When Ba₂CdCl₆ (space group P2₁/c) is calculated with r²SCAN+rVV10, the bulk modulus B is 28 GPa.
We ran r²SCAN+U on Li₂WF₆ (space group P3̄1m) and found that its bulk modulus B is 68 GPa.
When La₈NiZn₇C₈ (space group Cm) is calculated with r2SCAN meta-GGA, the bulk modulus B is 66 GPa.
We ran r2SCAN meta-GGA on Ca₁₂AgV₇O₃₂ (space group P1) and found that its bulk modulus B is 75 GPa.
We ran r²SCAN+rVV10 on DyCoSn (space group Pnma) and found that its bulk modulus B is 81 GPa.
We ran r2SCAN meta-GGA on ordered Ni₃Sn₀.₅Si₀.₅ (space group P4/mmm) and found that its bulk modulus B is 208 GPa.
We ran r2SCAN meta-GGA on W2Ni3Si (space group P63/mmc) and found that its bulk modulus B is 288 GPa.
We ran r2SCAN meta-GGA on Ce₂MgNi₂ (space group P4/mbm) and found that its bulk modulus B is 68 GPa.
When Tb₂MnIr₃ (space group P6₃/mmc) is calculated with r2SCAN meta-GGA, the bulk modulus B is 169 GPa.
When Ho₈Cr₇O₂₈(NO₄) (space group I222) is calculated with r²SCAN+U, the bulk modulus B is 141 GPa.
We ran r2SCAN meta-GGA on Pt₅GaSi (space group P4/mmm) and found that its bulk modulus B is 233 GPa.
We ran r2SCAN meta-GGA on Ir₄Al (space group I4/m) and found that its bulk modulus B is 310 GPa.
We ran r²SCAN+rVV10 on ZnAs (space group Pbca) and found that its bulk modulus B is 76 GPa.
When Ti6PtSb (space group Pm-3) is calculated with r2SCAN meta-GGA, the bulk modulus B is 142 GPa.
When Cu₈NiV₇O₃₂ (space group Cm) is calculated with r²SCAN+U+rVV10, the bulk modulus B is 75 GPa.
We ran r2SCAN meta-GGA on HgZnGe₂As₄ (space group I4̄) and found that its bulk modulus B is 65 GPa.
We ran r²SCAN+D4 on 1T-RhTe2 (space group P-3m1) and found that its bulk modulus B is 58 GPa.
When Cu₁₆CdFe₇Sn₈Se₃₂ (space group I4̄2m) is calculated with r2SCAN meta-GGA, the bulk modulus B is 63 GPa.
When Ba₆RhAu₃ (space group P2₁/c) is calculated with r2SCAN meta-GGA, the bulk modulus B is 23 GPa.
When Be₁₅CoO₁₆ (space group Cm) is calculated with r2SCAN meta-GGA, the bulk modulus B is 218 GPa.
We ran r²SCAN+rVV10 on Y₅As₂Se (space group Pnma) and found that its bulk modulus B is 76 GPa.
We ran r2SCAN meta-GGA on Y₄NiRh₃ (space group Pmmm) and found that its bulk modulus B is 108 GPa.
We ran r2SCAN meta-GGA on Pd₅PtSi (space group P4/mmm) and found that its bulk modulus B is 192 GPa.
When Mg4TeSe3 (space group Pmn21) is calculated with r²SCAN+rVV10, the bulk modulus B is 47 GPa.